{"formula": "TiCo", "sg": "Pm3̄m, No. 221", "xc": "GGA-PBEsol", "remark": "without LO-TO splitting", "top optical phonon [cm⁻¹]": 235}
{"formula": "Zn₃CdSe₂Te₂", "sg": "Pm, No. 6", "case": "+2.4% biaxial strain in the (001) plane", "xc": "r²SCAN", "mean electron mass [electron masses]": 0.10}
{"formula": "wurtzite CuCl", "sg": "P63mc", "case": "-3% biaxial strain in the (0001) plane", "xc": "GGA-PBEsol", "lowest optical phonon at the zone centre (negative if imaginary) [cm⁻¹]": 36.88}
{"formula": "SnHfSrBaO₆", "sg": "Pmmm, No. 47", "xc": "MACE-MPA-0 (machine-learned potential)", "volume [Å³ per atom]": 14.4}